With HSE06-D3(BJ)//r2SCAN+rVV10 with a ωB97M-V cluster correction, we obtain for the etch step (*O)3SiF + PF5(g) → (*O)2SiF2 + *OPF4 (PF5 breaking the Si-O back bond) on amorphous SiO2 with a surface OH density of 4.1 nm⁻² (at the Si that starts bonded to F at 1.56, O at 1.61, O at 1.62 and O at 1.63 Å, whose 1.61 Å bond breaks, 1.45 nm² cell) (remark: not checked against measurements; one patch of a glass that a learned potential made; one site of one small amorphous model; the surface is metastable, as it has a lower form) a reactant adsorption energy (negative if bound) of -0.70 eV and an E(product) − E(separated reactants) of -0.14 eV. Calculations on the reaction BH3(g) + H* → BH2* + H2(g) (exchange with a surface group; the two bonds swap partners) at a surface Si atom at a step's edge on H-passivated Si(001)-(2×1) with nonrebonded SB step edges (4.73 nm² cell) with ωB97M-V//r2SCAN+rVV10 (remark: not checked against measurements) yield an adsorption energy before reaction (negative if bound) of -0.69 eV, an energy change on going from the separated reactants to the separated products of 0.08 eV, a product-complex energy relative to the separated reactants (products adsorbed, not yet desorbed) of 0.05 eV and a product desorption energy of 0.03 eV.